{"compound": "Ga5IrZr3", "space_group": "No. 189", "system": "(10-10) surface plane, 23.0 Å film", "method": "BEEF-vdW", "remark": "doubtful: it includes the strain energy of another functional's geometry", "specific surface energy [J/m²]": 1.42}
{"compound": "Ti5O", "space_group": "No. 15", "method": "r2SCAN meta-GGA", "volume per atom [Å³/atom]": 14.9}
{"compound": "Pb5SnS3Se3", "space_group": "P3m1", "method": "HSE06 hybrid DFT", "calculated largest eigenvalue gap in the neighborhood of the Fermi level [eV]": 0.626, "calculated gap between the highest occupied and lowest unoccupied levels [eV]": 0.626}
{"compound": "Ga3Rh4Sc", "space_group": "No. 166", "system": "(10-10) surface plane, 6.2 Å film", "method": "HSEsol", "calculated band gap [eV]": 0.00}
{"compound": "MgCu6Al", "space_group": "P-6m2", "system": "neutral Cu vacancy (site 1 of 2), 24-atom cell", "method": "HSE06 hybrid DFT", "average DOS within approximately ±0.4 eV of the Fermi level [states/eV per atom]": 0.210}
{"compound": "Sn3Ge5C2", "space_group": "No. 44", "system": "(010) surface plane, 7.7 Å film", "method": "DFT (PBEsol)", "average DOS within approximately ±0.2 eV of the Fermi level [states/eV per atom]": 0.303}
{"compound": "Zn3Mg2S4Te", "space_group": "No. 160", "system": "(11-20) surface plane, 3.9 Å film", "method": "r2SCAN+rVV10", "CBM depth below vacuum [eV]": 3.22}
{"compound": "CaCsP", "space_group": "No. 129", "system": "K atom occupying a Ca lattice site (K_Ca), 1 in 8", "method": "r2SCAN meta-GGA", "ΔE_sub [eV]": 2.84}
{"compound": "Si4C", "space_group": "R-3m", "system": "(11-20) surface, 3.5 Å film", "method": "vdW-DF3-opt2", "remark": "doubtful: it includes the strain energy of another functional's geometry", "specific surface energy [J/m²]": 0.95}
{"compound": "hexagonal SnTi3", "method": "DFT (PBEsol)", "volume per atom [Å³/atom]": 17.3}
{"compound": "CdO", "space_group": "No. 186", "system": "neutral vacant O site (Vac_O) (site 1 of 2), 32-atom cell", "method": "LC-ωPBE", "calculated largest eigenvalue gap in the neighborhood of the Fermi level [eV]": 5.259, "calculated gap between the highest occupied and lowest unoccupied levels [eV]": 5.259, "experimental value": "undoped CdO (Fm-3m): optical gap = 2.5 eV (direct)"}
{"compound": "Al2O3", "space_group": "No. 15", "system": "(110) surface plane, 9.3 Å film", "method": "HSE06 hybrid DFT", "ionization energy [eV]": 8.88}